Sn on Si's site in RuSi (space group Pm-3m) (rich limits set by the pure elements or spontaneous vacancies, ignoring other compounds) was studied in RPBE on r2SCAN geometries (remark: not checked against measurements), where its Sn impurity formation energy in the Ru-rich limit, referenced to bulk Sn equals 1.77 eV and its Sn impurity formation energy in the Si-rich limit, referenced to bulk Sn equals 2.24 eV. A Zn atom (bonded to 4 O; 3.31 Å from the defect) at an O vacancy holding one H (charge -1; as H on metal; the missing O was bonded to 1 In and 3 Zn; nearest metals Zn at 1.7 Å, Zn at 1.9 Å, In at 2.1 Å, Zn at 2.6 Å and Zn at 2.9 Å) in amorphous ternary oxide containing indium and zinc in a mole ratio of 1 to 5 was studied in LAK on r2SCAN geometries (remark: such values missed their lab check; a learned potential made the glass; it may ionize in a larger cell; metals trap two of the electrons, and in HSE06 such forms are almost never as stable as charge +1), where its C_Q(⁶⁷Zn) equals -14.1 MHz.